{"formula": "orthorhombic LiInSnP2S", "sg": "Pca21, orthorhombic", "case": "gap: HSE06, wavelength: 589, thickness: 500", "xc": "r²SCAN with independent particles and HSE06's gap, where absorption reaches 1 per μm", "absorption onset (α = 1 μm⁻¹) [eV]": 2.28}
{"formula": "orthorhombic MoAsO4", "sg": "Pna21, orthorhombic", "case": "gap: HSE06, wavelength: 589, thickness: 500", "xc": "r²SCAN+U with independent particles and HSE06's gap, where absorption reaches 1 per μm", "remark": "by direct transitions alone, 0.21 eV above the indirect gap", "absorption onset (α = 1 μm⁻¹) [eV]": 1.71}